Computed values

optB88-vdW//rev-vdW-DF2 gives CH3O* → HCHO* + H* on Cu(111) (remark: not checked against measurements) a ΔE_rxn (species adsorbed separately) of 1.00 eV. HSE06-D3(BJ)//r²SCAN+rVV10 with a ωB97M-V cluster correction predicts that the reaction Ge2H6(g) → GeH3* + GeH3* (dissociative adsorption) at two bonded surface atoms (bare Si and bare Si) on otherwise H-terminated Si(110) (1.25 nm² cell) (remark: not checked against measurements; other bonds change too; the product isn't quite the equation's) has an overall reaction energy, from the separated reactants to the product of -1.26 eV. optB88-vdW//rev-vdW-DF2 predicts that the elementary step Rh(C2H5)F2* → Rh(C2H5)F* + F* at the Al/Rh-terminated (110) surface of RhAl (remark: this method puts whole depositions too far uphill) has a ΔE_rxn (species adsorbed separately) of -0.11 eV. rev-vdW-DF2 gives *CH2CCC + *O → *CHCCC + *OH on Ru(0001) (remark: not checked against measurements) a ΔE_rxn (species adsorbed separately) of 0.61 eV. r²SCAN+rVV10 gives the reaction O-H* + SiH2Cl2 → O-SiH2Cl* + HCl on a-Al2O3 with a surface OH coverage of 7.2 per nm² (1.11 nm² cell) (remark: not checked against measurements; one patch of a glass that a learned potential made; other bonds change too; the slab has a lower form) a final-state energy with products adsorbed, relative to reactants at infinite separation of -1.23 eV, a reaction energy between isolated reactants and isolated products of -0.76 eV and a by-product desorption energy of 0.47 eV. rev-vdW-DF2//r²SCAN+rVV10 gives the etch step *Zn + *OH + HCl(g) → *Zn-Cl + H2O(g) (HCl turning OH into H2O) on hydroxylated wurtzite ZnO(0001), with 5.6 bridging OH per nm² (1.08 nm² cell) (remark: not checked against measurements; the polar slab has an unscreened field) a ΔE (separated reactants → separated products) of -0.97 eV, an energy of the separated products relative to the separated reactants, at the most favourable site found of -1.13 eV, a ΔE from separated reactants to adsorbed products, prior to desorption of -1.97 eV and an E_des of the gaseous product of 1.00 eV. optB88-vdW//r²SCAN+rVV10 predicts that the reaction HfI4 → HfI3* + I* on a-HfO2 with a surface OH coverage of 6.7 per nm² (1.19 nm² cell) (remark: not checked against measurements; one patch of a glass that a learned potential made) has a final-state energy with products adsorbed, relative to reactants at infinite separation of -2.29 eV. RPBE//rev-vdW-DF2 gives the elementary reaction Rh(acac)3(ads) + O(ads) → Rh(CH3C(O)CHC(CH2)O)(acac)2(ads) + OH(ads) on the Rh(211) surface (acac: acetylacetonate) (remark: this method puts whole depositions too far uphill) a ΔE_rxn (species adsorbed separately) of -0.23 eV. rev-vdW-DF2 predicts that the reaction CH3NHCCH2* → CH2CNHCH2* + H* on Co(0001) (remark: not checked against measurements) has a ΔE_rxn (species adsorbed separately) of 0.01 eV. optB88-vdW//rev-vdW-DF2 gives the elementary step SiF4* → SiF3* + F* at the Si/Ti-terminated (0001) surface of Ti5Si3 (remark: not checked against measurements; the program warned about an electronic state) a ΔE_rxn (species adsorbed separately) of -1.46 eV. HSE06-D3(BJ)//r²SCAN+rVV10 predicts that the etch step (*N)SiF3 + FNO(g) → *N(NO) + SiF4(g) (FNO breaking the last Si-N back bond; once the site has reacted with 2 HF) on amorphous Si3N4 with 4.3 F and 4.3 NH per nm² (at the Si that starts bonded to F at 1.57, F at 1.58, F at 1.58 and N at 1.67 Å, whose 1.67 Å bond breaks, 1.16 nm² cell) (remark: not checked against measurements; its edge-sharing tetrahedra may be unusually reactive; one patch of a glass that a learned potential made; one site of one small amorphous model; the surface is metastable, as it has a lower form) has a ΔE_rxn with reactants and products at infinite separation of -0.81 eV, a reaction energy before product desorption (relative to isolated reactants) of -1.27 eV and a desorption energy of the gas-phase product of 0.45 eV. optB88-vdW//rev-vdW-DF2 gives scission of surface-bound Ir(CO)3 into surface-bound Ir(CO)2 and CO on Ir(211) (remark: this method puts whole depositions too far uphill) a ΔE_rxn (species adsorbed separately) of -0.70 eV. RPBE//rev-vdW-DF2 predicts that the formation of Al(CH3CH(CH2)CH3)3I* and TiI3* from Al(CH3CH(CH2)CH3)3* and TiI4* on the Al termination of γ-TiAl(110) (remark: this method puts whole depositions too far uphill; may include the slab's own magnetism; an adsorbed state has a lower form, perhaps behind a barrier) has a ΔE_rxn (species adsorbed separately) of -1.39 eV. optB88-vdW//rev-vdW-DF2 gives SiF3* -> SiF2* + F* on IrSi(011) with Si termination, in the b < a < c setting (remark: not checked against measurements) a ΔE_rxn (species adsorbed separately) of -0.40 eV. HSE06-D3(BJ)//r²SCAN+rVV10 gives the reaction GeH3* + H* → GeH2* + H2(g) (elimination from an adsorbed fragment; the group's H leaves with the other site's H) at the two atoms of one dimer (Ge-GeH3 and Ge-H) on hydrogen-passivated (2×1) reconstruction of the germanium (001) surface, outside the reaction site (2.56 nm² cell) (remark: not checked against measurements) a reaction energy to separated products at the most favourable site found of 1.17 eV. ωB97M-V//r²SCAN+rVV10 predicts that the reaction O-H* + MoOCl4 → O-MoCl4(OH)* on a-WO3 surface (4.1 OH nm⁻²) representing the native oxide of tungsten (1.46 nm² cell) (remark: not checked against measurements; one patch of a glass that a learned potential made; other bonds change too) has a final-state energy with products adsorbed, relative to reactants at infinite separation of 0.00 eV. r²SCAN+rVV10//rev-vdW-DF2 gives the reaction Al(Me-amd)(CH3)2* → Al(Me-amd)(CH3)* + CH3* on Al/Ir-terminated IrAl(110) (Me-amd: N,N'-dimethylacetamidinate) (remark: this method puts whole depositions too far uphill) a ΔE_rxn (species adsorbed separately) of -0.38 eV. r²SCAN+rVV10 gives the reaction MoO2Cl2 → MoO2Cl* + Cl* at a full inhibitor layer of trimethylamine (bound by NMe3 → C3H8N* + ½ H2; 3.3 per nm²), less one molecule per cell, on clean Mo(110) (1.54 nm² cell) (remark: not checked against measurements; its electronic state is in doubt) a final-state energy with products adsorbed, relative to reactants at infinite separation of -4.99 eV. optB88-vdW//r²SCAN+rVV10 predicts that the reaction Mo(cht)(CO)3 → Mo(cht)(CO)2* + CO* (Mo(cht)(CO)3 = tricarbonyl(cycloheptatriene)molybdenum) at a full inhibitor layer of acetylacetone (enol) (bound by Hacac → C5H7O2* + ½ H2; 2.7 per nm²) on clean W(110) (1.48 nm² cell) (remark: not checked against measurements; other bonds change too) has a final-state energy with products adsorbed, relative to reactants at infinite separation of -0.55 eV. RPBE//r²SCAN+rVV10 gives the reaction F* + H2 → H* + HF on TiN(111) surface with 1 ML of F at the lattice positions of the next N layer (0.93 nm² cell) (remark: not checked against measurements) a reaction energy between isolated reactants and isolated products of 1.22 eV. r²SCAN+rVV10//rev-vdW-DF2 gives the formation of Si* and Me-amd* from SiN(C(CH3)(NCH3))(CH3)* on the (111) facet of Ni (Me-amd: N,N'-dimethylacetamidinate) (remark: not checked against measurements) a ΔE_rxn (species adsorbed separately) of -0.03 eV. r²SCAN+rVV10 gives the reaction O-H* + Ru(EtCp)(NC4H4) → O-Ru(EtCp)* + pyrrole (Ru(EtCp)(NC4H4) = (ethylcyclopentadienyl)(pyrrolyl)ruthenium) at a full inhibitor layer of bis(dimethylamino)dimethylsilane (bound by SiMe2(NMe2)2 + H* → SiC4H12N* + C2H7N; 2.1 per nm²), less one molecule per cell, on a-SiO2 with a surface OH coverage of 4.1 per nm² (1.45 nm² cell) (remark: not checked against measurements; one patch of a glass that a learned potential made; the reference layer relaxed to a lower form; the slab has a lower form) a final-state energy with products adsorbed, relative to reactants at infinite separation of 0.02 eV and a reaction energy between isolated reactants and isolated products of 1.14 eV. r²SCAN+rVV10//rev-vdW-DF2 predicts that the reaction C2H2* → 2 CH* on Ni/Si-terminated NiSi(010) (axes b < a < c) (remark: not checked against measurements) has a ΔE_rxn (species adsorbed separately) of -0.09 eV. optB88-vdW//rev-vdW-DF2 predicts that the reaction Si2H6* → 2 SiH3* on Si-terminated NiSi2(111) precovered with 3.3 acac per nm² (1.54 nm² cell, acac: acetylacetonate) (remark: not checked against measurements) has a ΔE_rxn (species adsorbed separately) of -0.62 eV. rev-vdW-DF2 predicts that the reaction TaCp(CO)4* → TaCp(CO)3* + CO* on Si-terminated TaSi2(10-12) (remark: this method puts whole depositions too far uphill; the surface itself rearranges) has a ΔE_rxn (species adsorbed separately) of -1.70 eV. rev-vdW-DF2 predicts that the elementary step AlFI2* → AlI2* + F* at the Al/Co-terminated (110) surface of CoAl (remark: this method puts whole depositions too far uphill; an adsorbate has partly split; a bond is so stretched that an adsorbate may be little more than its pieces) has a ΔE_rxn (species adsorbed separately) of 1.09 eV. rev-vdW-DF2//r²SCAN+rVV10 predicts that the reaction O-H* + Ru(EtCp)2 → O-Ru(EtCp)* + EtCpH (Ru(EtCp)2 = bis(ethylcyclopentadienyl)ruthenium) at a full inhibitor layer of acetylacetone (enol) (bound by Hacac + OH* → C5H7O2* + H2O; 2.0 per nm²) on a-TiO2 with a surface OH coverage of 4.1 per nm² (1.46 nm² cell) (remark: not checked against measurements; one patch of a glass that a learned potential made) has a final-state energy with products adsorbed, relative to reactants at infinite separation of 0.92 eV and a reaction energy between isolated reactants and isolated products of 0.79 eV. optB88-vdW//rev-vdW-DF2 predicts that the reaction HN(CH3)2* → N(CH3)2* + H* on Si-terminated Mo3Si(110) (remark: not checked against measurements) has a ΔE_rxn (species adsorbed separately) of 0.28 eV. r²SCAN+rVV10 predicts that the reaction H* + H* → H2(g) (recombinative desorption) at the two atoms of one dimer (Si-H and Si-H) on Si(001)-(2×1), otherwise clean, 1 subsurface P atom under the site (2.36 nm² cell) (remark: not checked against measurements) has a reaction energy with products at infinite separation of 2.15 eV, an energy of reaction to the adsorbed products (desorption not included) of 2.08 eV and a product desorption energy of 0.07 eV. rev-vdW-DF2 gives SiBr4(a) → SiBr3(a) + Br(a) on the Si-terminated (111) face of TiSi2, Strukturbericht C54 (remark: not checked against measurements) a ΔE_rxn (species adsorbed separately) of -1.08 eV. rev-vdW-DF2 gives the reaction Al(Me-amd)Cl* → AlCl* + Me-amd* on Al-terminated θ-CuAl2(001) (Me-amd: N,N'-dimethylacetamidinate) (remark: this method puts whole depositions too far uphill) a ΔE_rxn (species adsorbed separately) of 0.42 eV. rev-vdW-DF2//r²SCAN+rVV10 predicts that the reaction H* + H* → H2(g) (recombinative desorption) at two neighbouring rebonded atoms at a step's foot (Ge-H and Ge-H) on otherwise Cl-covered Si(001)-2×1 with rebonded SB steps (4.73 nm² cell) (remark: not checked against measurements; a state with two lone dangling bonds may have a lower, spin-polarized form; its electronic state is in doubt) has an energy of reaction to the adsorbed products (desorption not included) of 1.37 eV and a product desorption energy of 0.14 eV.